Computed values

Experiment gives unstrained AlAs (F-43m) a smallest direct gap of 3.0 eV (approximate). We ran DFT (LDA) on zinc-blende AlAs (uniaxial [110] strain of +1.5%) and found that its calculated E_g^dir is 1.667 eV.

When GaAlAg2Zr2 (space group P-6m2) is calculated with hybrid DFT (HSE06) (remark: doubtful: the cell and its end members may not have kept one structure), the ZrAgAl–ZrAgGa mixing energy (P-6m2 endmembers as reference) is 0.176 meV atom⁻¹.

When NaK3S4O10 (space group Pm) is calculated with SG4, the average ε_∞ is 2.525 and the n_avg (long-wavelength limit, mean over directions) is 1.589.

When HfSnSi2O8 (space group P2/m) is calculated with DFT (r2SCAN), the cell volume per atom is 10.0 Å^3/atom.

We ran r²SCAN+D3(BJ)-ATM on La2CaBaO5 (space group Immm) and found that its minimum optical phonon frequency ω_min at the Γ point (imaginary modes negative) is -149.0 cm-1, its average ε_∞ is 4.185 and its n_avg (long-wavelength limit, mean over directions) is 2.046.

When UNa3O4 (space group I4/mmm) is calculated with hybrid DFT (HSE06), the calculated energy gap is 3.53 eV.

We ran rVV10 on HfSSe (space group P3m1) (at 1 GPa) and found that its minimum optical phonon frequency ω_min at the Γ point (imaginary modes negative) is 21.73 cm-1.

When BiAl2NaO6 (space group R3) is calculated with DFT (PBEsol), the calculated E_g^dir is 0.807 eV.

When AuAsO4 (space group C2/c) is calculated with DFT (r2SCAN) (remark: without LO-TO splitting), the maximum zone-center phonon frequency (no LO-TO splitting) is 865 cm-1.

When Zn2Si (space group Fm-3m) (+2% biaxial strain parallel to (001)) is calculated with hybrid DFT (HSE06), the cell volume per atom is 17.5 Å^3/atom.

We ran N12 on Cs3FrI4 (space group Cmmm) and found that its minimum optical phonon frequency ω_min at the Γ point (imaginary modes negative) is 17.56 cm-1, its average ε_∞ is 2.686 and its n_avg (long-wavelength limit, mean over directions) is 1.639.

When ZnScCd2 (space group F-43m) is calculated with DFT (r2SCAN), the cell volume per atom is 19.2 Å^3/atom.